Calculated properties

Q: What does r2SCAN+D4 give for a two-dimensional crystal of Sb₂SSe₂?
A: The calculated smallest direct gap is 0.993 eV.